DFT results

Compound  System  Method  Remark  Result
In2O3 with an amorphous structure  In atom (with a share of the trapped electrons; neighbours O at 2.14, 2.22, 2.23, 2.25 and 2.32 Å; nearest metal In at 2.94 Å; 2.48 Å from the defect) at interstitial H (charge -1; as a hydroxyl; nearest metals In at 2.5 Å, In at 2.5 Å, In at 2.6 Å, In at 2.8 Å and In at 2.8 Å)  r2SCAN ΔSCF  not checked against measurements; a learned potential made the glass; it may ionize in a larger cell; metals trap two of the electrons, and in HSE06 such forms are almost never as stable as charge +1; includes a lasting rearrangement of the glass; without the cell's charged background, about 0.2 eV higher per unit of positive charge  In 3d core-level shift (CLS) from the mean In binding energy in the pristine film -0.62 eV
(110) surface of MgF2  reaction Mg* + F* + CH3OH(g) → Mg(OCH3)* + HF(g) at a top Mg atom (originally bonded to 5 F), surface unit cell of 1.58 nm²  rev-vdW-DF2//r2SCAN+rVV10  not checked against measurements  ligand uptake energy (negative = exothermic) 0.63 eV